First-principles data

PBEsol run on Ar diffusion along the Σ11 (113)[1-10] symmetric tilt grain boundary in fcc Rh (remark: the same calculation in r2SCAN missed its lab check) finished: migration barrier of the pair of substitutional Ar and a vacancy on Rh sites (along [1-10]) = 2.49 eV, migration barrier of the pair of substitutional Ar and a vacancy on Rh sites (along [33-2]) = 3.13 eV
TASK run on complex of hydrogen with silicon-site phosphorus close to where Si₄O₅N₂ meets (001)-oriented Si, 3.5 Å into the Si from interface 1 (remark: one site in one model; one charge is only metastable; its depth differs with its charge; the same calculation in HSE06 missed its lab check) finished: transition level above valence band of Si (+1/0) = -0.44 eV
optB86b-vdW on r²SCAN geometries run on Ni2Al3 (P-3m1), Pt migration by the vacancy mechanism, on Ni's site, paired with a vacancy of Ni (remark: not checked against measurements) finished: solute-vacancy binding energy (positive if they attract) = 0.09 eV
HSE06 run on interstitial C defect in the near-interface region of an Al₂O₃/4H-SiC(0001) stack, 4.0 Å into the amorphous Al2O3 from interface 2, the C face, (000-1), of 4H-SiC against Al2O3, bonded to 1 Al + 2 O at charge +2, bonded to 5 Al at charge -4 (remark: one site in one model; shallow levels aren't counted; includes a wider rearrangement of the stack; the defect moves or rebonds away from this site; its depth differs with its charge) finished: stable charge with the Fermi level at the VBM of 4H-SiC = 2 e, stable charge with the Fermi level at the CBM of 4H-SiC = -4 e
harmonic transition-state theory on RPBE//rev-vdW-DF2 run on reaction RhCp(CO)2* → Rh(cyclo[CCHCHCHCH])(CO)2* + H* on Si-terminated MnP-type RhSi(011) (axes b < a < c) (remark: an adsorbate's ring lies on the surface, and has nearly left its metal) finished: log10 of the backward rate constant in s⁻¹ (300 °C, per site at unit coverages) = -1.5
ωB97M-V/SMD//B3LYP-D4 run on fourth intermediate in the aqueous cleavage of the Si-N bond of SiF2-NH in the ring SiF2NH(SiH2NH) (a cluster model of silicon nitride) by H3PO4, 3 further explicit waters, etchant at 1 mol/L, associative path; at this point: adduct finished: Si-N Wiberg bond order (bond to the leaving group) = 0.40, intrinsic atomic orbital charge on the central Si = 1.88 e, intrinsic atomic orbital charge on the leaving N = -0.96 e
ωB97M-V//ωB97X-D3(BJ) run on the gas-phase dissociation PtF(acac)⁺ → PtF + acac⁺ (rearranged), acac: acetylacetonato (remark: not checked against measurements; far from the other functionals) finished: dissociation energy at 0 K = 3.42 eV
r²SCAN ΔSCF on r²SCAN+rVV10 geometries run on clean MgO(100), Cl atom (in Cl3Si; bonded to Si; Cl-Si 2.03 Å; one of 2 alike) of the adsorbed product of the step Si2Cl6 → SiCl3* + SiCl3* (SiCl3 = trichlorosilyl), coverage 0.71 per nm² (remark: not checked against measurements; the product may have lower forms) finished: core-level Cl 2p3/2 binding-energy shift (relative to Cl bonded to Si in gaseous Si2Cl6) = -1.50 eV, initial-state part of the Cl 2p3/2 shift (relative to Cl bonded to Si in gaseous Si2Cl6) = -0.60 eV, final-state (screening) part of the Cl 2p3/2 shift (relative to Cl bonded to Si in gaseous Si2Cl6) = -0.90 eV
LAK on r²SCAN geometries run on amorphous In-Ga-Zn-O (In:Ga:Zn = 2:1:2), Zn atom (neighbours O at 1.92, 1.95 and 2.00 Å; H at 1.64 Å; nearest metal Zn at 2.73 Å; 1.64 Å from the defect) at an O vacancy holding one H (charge 0; as H on metal; the missing O was bonded to 1 In and 3 Zn; nearest metals Zn at 1.8 Å, Zn at 2.3 Å, Zn at 2.3 Å, In at 3.1 Å and Zn at 3.6 Å) (remark: not checked against measurements; a learned potential made the glass; the isotropic part lacks core polarization; this form is never the stable one in HSE06) finished: isotropic ⁶⁷Zn hyperfine coupling = 26.7 MHz, principal ⁶⁷Zn hyperfine value (smallest in size) = 24.2 MHz, principal ⁶⁷Zn hyperfine value (middle in size) = 25.5 MHz, principal ⁶⁷Zn hyperfine value (largest in size) = 30.2 MHz
PBEsol on HSE06 geometries run on HfZrO4 (Pc), Pt on Hf's site, polar orthorhombic phase, Hf and Zr in alternate (001) planes, charge -3, spin 1/2, about C1 symmetry, nucleus: Zr with 7 O at 2.02 to 2.33 Å and 1 Pt at 2.77 Å, 2.77 Å from the atom with the most spin (remark: this charge is never the stable one) finished: net spin on the atom (in its Voronoi cell) = 0.009 electrons
ωB97M-V//ωB97X-D3(BJ) run on gas-phase dissociative electron attachment e⁻ + RhCp(vtms)(CO) → Rh(vtms)(CO) + Cp⁻, vtms: vinyltrimethylsilane (remark: not checked against measurements) finished: thermochemical threshold energy at 0 K = 1.67 eV
rev-vdW-DF2 run on Al(N(CH3)2)3 adsorbed on Al-terminated θ-CuAl2(001) precovered with 3.3 (Cp) per nm², 1.83 nm² cell (remark: this method missed its lab check on clean surfaces; it binds differently on the clean surface) finished: change in adsorption energy from the clean surface (positive if weaker) = 1.78 eV